Simulation summary

- In2P2S2Te3Se3 [P1]: SCAN+rVV10 (remark: doubtful: it includes the strain energy of another functional's geometry) energy of mixing from InPSSe3 and InPSTe3 in the P1 structure 11.54 meV/atom